DFT results

r2SCAN+U shifted to the HSE06 gap predicts that BaSrMn2O6 (P63/mmc) has a n(E ⊥ c) at 589 nm of 2.37 and a RI at 589 nm (along c) of 2.51.
r2SCAN+rVV10 shifted to the HSE06 gap predicts that NpO₅Se (P2₁/m) has a 589 nm refractive index for polarization 27° off the c-axis of 1.93, a refractive index n along [010] at λ = 589 nm of 1.99 and a 589 nm refractive index along an indicatrix axis inclined at 29° to a of 2.00.
r2SCAN+rVV10 shifted to the HSE06 gap predicts that BaCsAs₃ (C2/m) has a refractive index n along [100] at λ = 589 nm of 2.62, a refractive index n for 589 nm light polarised normal to (001) of 3.15 and a refractive index n along [010] at λ = 589 nm of 3.20.
r2SCAN shifted to the HSE06 gap gives Na₃B₃O₇H₂ (Pnma) a refractive index n along [100] at λ = 589 nm of 1.54, a refractive index n along [010] at λ = 589 nm of 1.47 and a RI at 589 nm (along c) of 1.55.
r2SCAN shifted to the HSE06 gap predicts that Ti₃Y₂O₉ (Pnma) has a refractive index n along [100] at λ = 589 nm of 2.33, a refractive index n along [010] at λ = 589 nm of 2.34 and a RI at 589 nm (along c) of 2.32.
r2SCAN+rVV10 shifted to the HSE06 gap predicts that Sn₂BaS₅ (Pccn) has a refractive index n along [100] at λ = 589 nm of 2.74, a refractive index n along [010] at λ = 589 nm of 2.77 and a RI at 589 nm (along c) of 2.65.
r2SCAN+rVV10 shifted to the HSE06 gap gives Nb₃Br₇Cl (P3m1) a n(E ⊥ c) at 589 nm of 2.30 and a RI at 589 nm (along c) of 2.33.
r2SCAN+U+rVV10 shifted to the HSE06 gap predicts that C4H20Cl4CoN2O4 (P-1) has a real part of the refractive index at 589 nm with the electric field 28° off the b axis of 1.61, a 589 nm refractive index for polarization 26° off the c-axis of 1.63 and a 589 nm refractive index along an indicatrix axis inclined at 37° to a of 1.65.